Crystal  Space group  Case  Method  Remark  Result
CsTiTe₂  No. 15  -  hybrid DFT (HSE06)  -  volume 43.3 Å³ per atom
SrLa₂SnO₆  No. 14  -  MACE-MPA-0 (machine-learned potential)  -  lowest optical phonon at the zone centre (negative if imaginary) -28.23 cm⁻¹
RuPtNi₂Al₂  No. 99  neutral Al on the Ni site (13-fold site), 24-atom cell, from the pure elements  DFT (r2SCAN)  -  formation energy -0.55 eV
ZrAu₂Al₂  No. 129  -  DFT-PBEsol  without LO-TO splitting  highest zone-center phonon frequency 421 cm⁻¹
Mo₂SSe₂Te  -  two-dimensional (2D) nanosheet  N12-SX  -  calculated widest gap near the Fermi level 1.893 eV; calculated gap between filled and empty levels 1.893 eV
Ca₂RhZn₃  No. 166  neutral Rh on the Ca site, 24-atom cell, from the pure elements  LAK  doubtful: it includes the strain energy of another functional's geometry  formation energy -0.16 eV
MgPd2Cu  P4/mmm  neutral Cu-on-Pd antisite, 32-atom cell  DFT-PBEsol  -  density of states within about 0.4 eV of the Fermi level 0.289 states/eV per atom
Cd3SSeTe  Cc  -  PET-OMat-S (machine-learned potential)  -  lowest optical phonon at the zone centre (negative if imaginary) 32.89 cm⁻¹
Ni₆Sn₇Bi  No. 6  -  AM05  -  density of states within about 0.4 eV of the Fermi level 0.451 states/eV per atom
Mg₂CdZnSe₄  No. 121  -  WC  -  mean electron effective mass 0.13 electron masses
Mg5RhCu4  P4/mmm  neutral Mg-on-Cu antisite (14-fold site), 40-atom cell, from the pure elements  DFT (r2SCAN)  -  formation energy 0.39 eV
Zr₃Zn₄Se  No. 140  S incorporated on the Se sublattice, 1 in 4  DFT (r2SCAN)  -  density of states within about 0.4 eV of the Fermi level 0.471 states/eV per atom